We ran r²SCAN+rVV10 on the reaction O-H* + YCp3 → O-Y(C5H5)2* + CpH (first ligand exchange) on α-Al2O3(0001) bearing 15.3 bridging OH per nm² (hydroxylated) (slab area 1.37 nm² per cell) and found that its ΔZPE (adsorbed reactants → transition state) is -0.14 eV, its zero-point vibrational energy (ZPVE) correction to the transition state energy with respect to the isolated reactants is -0.19 eV and its ZPE contribution to ΔE_rxn (separated products relative to separated reactants) is -0.07 eV. We ran r²SCAN+rVV10 on the etch step (*Si)2(*SiI)SiI + HF(g) → (*Si)2SiIF + *SiHI (HF breaking the Si-Si dimer bond) on Si(100)-(2×1):I with one I per dimer atom (supercell cross-section 1.18 nm²) (remark: includes the strain of a crowded layer) and found that its ZPE correction to E_a (adsorbed state → TS) is -0.12 eV, its zero-point correction to the barrier measured from the separated reactants is -0.09 eV, its zero-point vibrational energy (ZPVE) correction to the pre-reaction adsorption energy is 0.03 eV and its zero-point vibrational energy (ZPVE) contribution to the reaction energy from isolated reactants to product is 0.03 eV. When the reaction ZrCl4 → ZrCl3* + Cl* (dissociative adsorption) on anatase TiO2(101) without adsorbates (slab area 1.16 nm² per cell) is calculated with r²SCAN+rVV10, the ΔZPE (adsorbed reactants → transition state) is -0.03 eV, the zero-point vibrational energy (ZPVE) correction to the transition state energy with respect to the isolated reactants is 0.01 eV, the ΔZPE of adsorption prior to reaction is 0.05 eV and the zero-point-energy change from the separated reactants to the product is 0.02 eV. We ran r²SCAN+rVV10 on the reaction AsH2C(CH3)3(g) + CH3* → AsHC(CH3)3* + CH4(g) (exchange with a surface group; the molecule's H atom bonds to the surface group's C atom, and the rest of the molecule stays on the surface) at a surface Ga atom on otherwise unpassivated GaAs(110) surface (neighbouring As capped by H, 1.35 nm² simulation cell) and found that its zero-point vibrational energy (ZPVE) correction to the barrier height, measured from the adsorbed state is -0.08 eV, its difference in zero-point energy between the transition state and the separated reactants is -0.06 eV, its zero-point vibrational energy (ZPVE) correction to the adsorption energy of the reactant before it reacts is 0.01 eV and its ZPE(separated products) − ZPE(separated reactants) is 0.03 eV. When the reaction Ge-H* + SiH3(NiPr2) → Ge-NiPr2* + SiH4 (ligand's swap with surface hydrogen) on Ge(100)-(2×1), with one H on each dimer atom (1.28 nm² cell) is calculated with r²SCAN+rVV10, the zero-point vibrational energy (ZPVE) correction to the barrier height, measured from the adsorbed state is -0.02 eV, the difference in zero-point energy between the transition state and the separated reactants is -0.01 eV, the zero-point vibrational energy (ZPVE) correction to the adsorption energy of the reactant before it reacts is 0.01 eV and the ZPE(separated products) − ZPE(separated reactants) is -0.08 eV. When the reaction O-Cu(dmap)* + H2 → O-CuH* + Hdmap (co-reactant's ligand exchange; following O-H* + Cu(dmap)2 → O-Cu(dmap)* + Hdmap; the grafted Cu is bonded to one O and one OH of the surface; dmap = 1-dimethylamino-2-propoxo) on α-cristobalite SiO2(101) with 4.9 single Si-OH groups per nm² (periodic surface cell, 1.63 nm²) is calculated with r²SCAN+rVV10 (remark: the reference surface relaxed to a lower form), the zero-point vibrational energy (ZPVE) correction to the barrier height, measured from the adsorbed state is 0.01 eV, the difference in zero-point energy between the transition state and the separated reactants is 0.07 eV, the zero-point vibrational energy (ZPVE) correction to the adsorption energy of the reactant before it reacts is 0.06 eV and the ZPE(separated products) − ZPE(separated reactants) is 0.15 eV. We ran r²SCAN+rVV10 on the reaction N-H* + Ni(acac)2 → N-Ni(acac)* + Hacac (first ligand exchange) on β-Si3N4(0001) terminated with 6.0 NH2 and 6.0 NH groups per nm² (periodic surface cell, 1.50 nm²) and found that its zero-point vibrational energy (ZPVE) correction to the barrier height, measured from the adsorbed state is -0.05 eV, its difference in zero-point energy between the transition state and the separated reactants is -0.04 eV, its zero-point vibrational energy (ZPVE) correction to the adsorption energy of the reactant before it reacts is 0.00 eV and its ZPE(separated products) − ZPE(separated reactants) is -0.05 eV. When the reaction N-H* + Ta(NMe2)5 → N-Ta(NMe2)4* + HNMe2 (first ligand exchange) on TiN(111), with a full layer of NH in the places of the next N (0.93 nm² cell) is calculated with r²SCAN+rVV10 (remark: crowded by its periodic images), the zero-point vibrational energy (ZPVE) correction to the barrier height, measured from the adsorbed state is 0.03 eV and the difference in zero-point energy between the transition state and the separated reactants is 0.02 eV. We ran r²SCAN+rVV10 on the reaction H* + H* → H2(g) (recombinative desorption) at two neighbouring top atoms (Ga-H and Ga-H) on H-covered GaN(0001), with one Sc atom in the nearest like top site that isn't bonded to the site (θ(H) = 3/4, in-plane cell area 1.05 nm²) (remark: the saddle may be that of another motion) and found that its zero-point correction to the reaction barrier measured from an intermediate state is -0.04 eV. When the etch step *NH2 + *NH → *N + NH3(g) (NH3 forming from NH2 and a neighbouring NH; once the site has reacted with 3 HCl) on ZrN (100) surface, no adsorbates (1.36 nm^2 surface supercell) is calculated with r²SCAN+rVV10 (remark: its electronic state is in doubt; the initial surface may have a lower form; the saddle covers only a later part of the step), the ZPE correction to the activation energy is -0.13 eV. When the ligand transfer Cl* + Hhfac → hfac* + HCl, which hands hfac to the added Co atom (originally bonded to 4 Cl) on CoCl2(10-14) with one added CoCl2 unit (1.49 nm² cell) is calculated with r²SCAN+rVV10, the ΔZPE of activation from the adsorbed state is -0.17 eV, the ΔZPE‡ (separated reactants → TS) is -0.13 eV, the ΔZPE_ads (before reaction) is 0.04 eV and the ZPVE correction to ΔE_rxn (separated products relative to separated reactants) is -0.12 eV. We ran r²SCAN+rVV10 on the reaction O-H* + TaCl5 → O-TaCl4* + HCl (first ligand exchange) on La2O3 (0001) (hexagonal, hydroxylated, 10.0 OH/nm²) (periodic surface cell, 1.20 nm²) (remark: other bonds change too; the saddle covers only a later part of the step; the saddle may be that of another motion) and found that its zero-point vibrational energy (ZPVE) correction to the barrier height, measured from the adsorbed state is -0.09 eV. We ran r²SCAN+rVV10 on the reaction Si-H* + WF6 → Si-WF5* + HF (ligand exchange on a hydrogen-ended surface) on 4H-polytype SiC(0001) carrying one H on every surface Si atom (slab area 0.98 nm² per cell) (remark: on the hexagonally stacked one of this polytype's two terraces) and found that its ΔZPE (adsorbed reactants → transition state) is -0.03 eV, its zero-point vibrational energy (ZPVE) correction to the transition state energy with respect to the isolated reactants is -0.02 eV, its ΔZPE of adsorption prior to reaction is 0.01 eV and its ZPE contribution to ΔE_rxn (separated products relative to separated reactants) is -0.03 eV. We ran r²SCAN+rVV10 on the reaction H2S(g) → SH* + H* (dissociative adsorption) at the two atoms of one dimer (bare As and bare As) on clean AlAs(001)-c(4×4)β (middle dimer of its block, 1.28 nm² cell) and found that its ΔZPE (adsorbed reactants → transition state) is -0.05 eV, its zero-point vibrational energy (ZPVE) correction to the transition state energy with respect to the isolated reactants is -0.02 eV, its ΔZPE of adsorption prior to reaction is 0.03 eV and its zero-point-energy change from the separated reactants to the product is 0.03 eV. We ran r²SCAN+rVV10 on the reaction NMe2* + H* → HNMe2 (ligand's removal by adsorbed hydrogen; following HNMe2 → NMe2* + H*) on clean platinum (111) surface (periodic surface cell, 1.07 nm²) (remark: its electronic state is in doubt) and found that its zero-point energy correction to the activation energy is -0.01 eV and its change in zero-point energy on reaction to the separated products is 0.16 eV. We ran r²SCAN+rVV10 on the etch step COF2(g) → COF (on 1 P) + F (on 1 In) (COF2 breaking its C-F bond) on InP (110) surface, no adsorbates (1.47 nm^2 surface supercell) (remark: the path starts from an adduct; the saddle covers only a later part of the step) and found that its ΔZPE of activation from the adsorbed state is -0.03 eV.